Task: estimate the r2SCAN result for Ni₂₀P₆Ti₃ [R3m].
Answer: volume per atom 11.1 Å^3/atom

Task: estimate the r2SCAN result for BC₂Ta₃ [P3̄m1].
Answer: volume per atom 11.4 Å^3/atom

Q: What does r2SCAN give for MgNi₃P₄Rh₃ [P6̄m2]?
A: The volume per atom is 12.8 Å^3/atom.

Task: estimate the r2SCAN result for Au₄Pd₂Sr [I4/mmm].
Answer: volume per atom 19.2 Å^3/atom

Q: What does r2SCAN+rVV10 give for Ag₂HgSiTe₄ [I4̄2m]?
A: The volume per atom is 31.0 Å^3/atom.

Task: estimate the r2SCAN result for Ba13GeO14 [P21/m].
Answer: volume per atom 21.1 Å^3/atom

Task: estimate the HSE06 result for Al₆CsGe₂RbSb₄ [C2/c].
Answer: volume per atom 28.9 Å^3/atom

Q: What does r2SCAN give for TaReB [Pmma]?
A: The volume per atom is 12.5 Å^3/atom.

Q: What does r2SCAN give for Ba4Bi2Cd2O10(O2) [Cm]?
A: The volume per atom is 16.4 Å^3/atom.

Q: What does r2SCAN give for C₅MnN₂Si₆ [I4̄m2]?
A: The volume per atom is 10.4 Å^3/atom.

Q: What does r2SCAN give for S₂SnTa [P6₃/mmc]?
A: The volume per atom is 21.0 Å^3/atom.

Task: estimate the r2SCAN result for Ca₂La₂Li₁₂Te₃ [R3̄m].
Answer: volume per atom 25.5 Å^3/atom